Simulation summary

PBEsol (partly with r²SCAN force constants) + T-matrix and Boltzmann transport run on zinc-blende SiC, rhenium substituting for carbon (Re_{C}), net charge +1, 2 unpaired e⁻, Re relaxes away from the ideal site, 1E20 defects/cc, no scattering by free electrons or holes (remark: the same calculation in r2SCAN missed its lab check on dopants that give free carriers; the defect's scattering is probably a little low; leaves out scattering by the defect's spin or reorientation; from a small supercell, whose images affect the defect strongly) finished: lattice thermal conductivity at 300 K with defect scattering from force-constant changes only = 238 W/m-K
HSE06 (partly with r²SCAN force constants) + T-matrix and Boltzmann transport run on Al1 N1, carbon substituting for nitrogen (C_{N}), orientationally averaged, 1×10²⁰ cm⁻³ defects in the +5 charge state, C displaced on relaxation into an interstitial–vacancy-like pair, without phonon–carrier scattering (remark: the same calculation in r2SCAN missed its lab check on dopants that give free carriers; the force constants are rough) finished: κ_lat at 300 K with the defects modeled as pure mass disorder = 339 W/m-K
HSE06 (partly with r²SCAN force constants) + T-matrix and Boltzmann transport run on Ga1 In1 O4 Zn1 (R3m, #160), vanadium substituting for zinc, orientationally averaged, ordered configuration, 1×10²⁰ cm⁻³ defects in the +1 charge state with 2 unpaired electrons each, without scattering by free carriers (remark: the same calculation in r2SCAN missed its lab check on dopants that give free carriers; the defect's scattering is probably a little low; leaves out scattering by the defect's spin or reorientation; the real, disordered material conducts heat much less well) finished: phonon thermal conductivity at 300 K with mean free paths limited to 20 nm by boundary scattering = 5.54 W/m-K, phonon thermal conductivity at 300 K with mean free paths limited to 100 nm by boundary scattering = 9.96 W/m-K, phonon thermal conductivity at 300 K with mean free paths limited to 1000 nm by boundary scattering = 16.8 W/m-K
HSE06 (partly with r²SCAN force constants) + T-matrix and Boltzmann transport run on α-Al2O3, zirconium substituting for aluminum (Zr_{Al}), uncharged, spin moment 1 μ_B per defect, 1e20 defects per cm³ (remark: the same calculation in r2SCAN missed its lab check; leaves out scattering by the defect's spin or reorientation) finished: lattice thermal conductivity perpendicular to the c axis at 300 K = 26.1 W/m-K, κ_ph(300 K) along c = 26.5 W/m-K
HSE06 (partly with r²SCAN force constants) + T-matrix and Boltzmann transport run on corundum-type Ga2O3, copper substituting for gallium (Cu_{Ga}), charge q = 0, 2S = 2, n_def = 1×10²⁰ cm⁻³, direction-averaged (remark: the same calculation in r2SCAN missed its lab check; leaves out scattering by the defect's spin or reorientation) finished: κ_lat at 300 K with the defects modeled as pure mass disorder = 14.7 W/m-K, lattice thermal conductivity at 300 K with defect scattering from force-constant changes only = 14.5 W/m-K